Computed values

According to HSE06 on r2SCAN geometries, an O atom (neighbours Ga at 1.84 Å (which has 4 O), In at 2.03 Å (4 O), In at 2.23 Å (4 O); 3.54 Å from the defect) at an O vacancy (charge 0; the missing O was bonded to 1 In and 2 Ga; nearest metals In at 1.6 Å, Ga at 1.7 Å, Ga at 2.4 Å, Ga at 3.2 Å and Ga at 3.7 Å) in amorphous oxide of In and Ga in the atomic ratio 1:2 (remark: such values missed their lab check; a learned potential made the glass) has a ¹⁷O quadrupolar coupling constant C_Q of 6.44 MHz and an EFG asymmetry parameter η of 0.43.
According to LAK on r2SCAN geometries, an O atom (bonded to 1 In and 2 Zn; 3.34 Å from the defect) at an O vacancy holding one H (charge -1; as H on metal; the missing O was bonded to 1 In and 2 Zn; nearest metals Zn at 1.6 Å, Zn at 1.8 Å, In at 1.8 Å, Zn at 2.8 Å and In at 2.9 Å) in In-Ga-Zn oxide (amorphous, 1:1:4 metal atomic ratio) (remark: such values missed their lab check; a learned potential made the glass; metals trap two of the electrons, and in HSE06 such forms are almost never as stable as charge +1; the sign means little, as η is near 1) has a ¹⁷O quadrupolar coupling constant C_Q of 3.01 MHz.
According to LAK on r2SCAN geometries, an O atom (bonded to 1 In, 1 Ga and 2 Zn; 2.80 Å from the defect) at interstitial H (charge -1; as a hydroxyl; nearest metals Zn at 2.3 Å, Zn at 2.4 Å, Ga at 2.7 Å, Zn at 2.9 Å and Ga at 3.0 Å) in In-Ga-Zn oxide (amorphous, 2:1:3 metal atomic ratio) (remark: such values missed their lab check; a learned potential made the glass; it may ionize in a larger cell; metals trap two of the electrons, and in HSE06 such forms are almost never as stable as charge +1; the sign means little, as η is near 1) has a ¹⁷O quadrupolar coupling constant C_Q of -3.11 MHz.
According to DFT (r2SCAN), an O atom (bonded to 3 In and 1 Ga; 2.67 Å from the defect) at an O vacancy holding two H (charge 0; as two H on metals; the missing O was bonded to 2 In and 1 Ga; nearest metals Ga at 2.0 Å, In at 2.0 Å, In at 2.2 Å, Ga at 3.2 Å and Ga at 3.4 Å) in In-Ga-Zn oxide (amorphous, 3:2:1 metal atomic ratio) (remark: such values missed their lab check; a learned potential made the glass) has a ¹⁷O quadrupolar coupling constant C_Q of 1.55 MHz and an EFG asymmetry parameter η of 0.13.
At the DFT (r2SCAN) level, an O atom (bonded to 2 Ga and 1 Zn; 2.20 Å from the defect) at interstitial H (charge -1; as a hydroxyl; nearest metals Ga at 2.5 Å, Ga at 2.5 Å, Ga at 2.6 Å, Ga at 3.0 Å and Ga at 3.1 Å) in amorphous oxide of Ga and Zn in the atomic ratio 2:1 (remark: such values missed their lab check; a learned potential made the glass; metals trap two of the electrons; includes a lasting rearrangement of the glass) shows a ¹⁷O quadrupolar coupling constant C_Q of 5.50 MHz and an EFG asymmetry parameter η of 0.64.
According to LAK on r2SCAN geometries, an O atom (bonded to 4 In; 2.68 Å from the defect) at interstitial H (charge -1; as H on metal; nearest metals In at 1.8 Å, In at 2.1 Å, In at 2.3 Å, In at 2.8 Å and In at 3.5 Å) in amorphous In-Ga oxide (In:Ga = 3:1) (remark: such values missed their lab check; a learned potential made the glass; usually not the lowest form at this charge) has a ¹⁷O quadrupolar coupling constant C_Q of 0.60 MHz.
At the HSE06 on r2SCAN geometries level, an O atom (bonded to 1 In and 2 Ga; 3.60 Å from the defect) at an O vacancy (charge +2; the missing O was bonded to 3 Ga; nearest metals Ga at 1.8 Å, Ga at 2.0 Å, Ga at 2.3 Å, Ga at 2.5 Å and Ga at 3.2 Å) in amorphous In-Ga oxide (In:Ga = 1:5) (remark: such values missed their lab check; a learned potential made the glass; includes a lasting rearrangement of the glass) shows a ¹⁷O quadrupolar coupling constant C_Q of 6.56 MHz.
At the LAK on r2SCAN geometries level, an O atom (bonded to 3 In and 1 Zn at 2.07 to 2.25 Å) in amorphous oxide of In and Zn in the atomic ratio 5:1 (defect-free, melt-quenched sample 7) (remark: such values missed their lab check; a learned potential made the glass) shows a ¹⁷O quadrupolar coupling constant C_Q of 1.49 MHz.
At the LAK on r2SCAN geometries level, an O atom (bonded to 3 In and 1 Zn; 2.89 Å from the defect) at an O vacancy holding two H (charge 0; as two H on metals; the missing O was bonded to 2 In and 2 Zn; nearest metals Zn at 2.0 Å, In at 2.1 Å, Zn at 2.5 Å, In at 2.7 Å and In at 3.4 Å) in amorphous In-Zn oxide (In:Zn = 1:1) (remark: such values missed their lab check; a learned potential made the glass; the structure isn't a minimum in HSE06; the sign means little, as η is near 1) shows a ¹⁷O quadrupolar coupling constant C_Q of -2.01 MHz.
At the DFT (r2SCAN) level, an O atom (bonded to 4 In; 2.78 Å from the defect) at an O vacancy (charge 0; the missing O was bonded to 3 In and 1 Zn; nearest metals In at 1.6 Å, In at 2.1 Å, In at 2.4 Å, Zn at 2.7 Å and In at 3.7 Å) in amorphous oxide of In and Zn in the atomic ratio 2:1 (remark: such values missed their lab check; a learned potential made the glass; it may ionize in a larger cell) shows a ¹⁷O quadrupolar coupling constant C_Q of 3.08 MHz and an EFG asymmetry parameter η of 0.56.
At the HSE06 on r2SCAN geometries level, an O atom (bonded to 2 In and 1 Ga; to 3 In and 1 Ga without the defect; 2.86 Å from the defect) at interstitial H (charge -1; as a hydroxyl; nearest metals Ga at 2.5 Å, In at 2.5 Å, In at 2.7 Å, In at 2.7 Å and In at 2.8 Å) in amorphous In-Ga oxide (In:Ga = 1:1) (remark: such values missed their lab check; a learned potential made the glass; it may ionize in a larger cell; metals trap two of the electrons, and in HSE06 such forms are almost never as stable as charge +1; includes a lasting rearrangement of the glass) shows a ¹⁷O quadrupolar coupling constant C_Q of -3.47 MHz.
According to LAK on r2SCAN geometries, an O atom (bonded to 2 In and 1 Ga; 2.90 Å from the defect) at an O vacancy holding one H (charge +1; as H on metal; the missing O was bonded to 2 In and 1 Ga; nearest metals Ga at 1.9 Å, In at 2.1 Å, In at 2.7 Å, In at 3.3 Å and In at 3.5 Å) in amorphous In-Ga oxide (In:Ga = 2:1) (remark: such values missed their lab check; a learned potential made the glass) has a ¹⁷O quadrupolar coupling constant C_Q of 4.32 MHz.